## Ni6InSn5 (R32)
MACE-MPA-0 (machine-learned potential) results
bulk modulus K: 98 GPa